{"compound": "MnFePd6", "space_group": "P4/mmm", "method": "r²SCAN", "mean atomic volume [Å^3/atom]": 14.6}
{"compound": "trirutile-type MgTa2O6", "system": "ion: O, by: vacancy, directions: 3", "method": "a learned potential (on structures that it relaxed and DFT didn't)", "O vacancy migration barrier for 3D diffusion (machine-learning potential) [eV]": 1.48}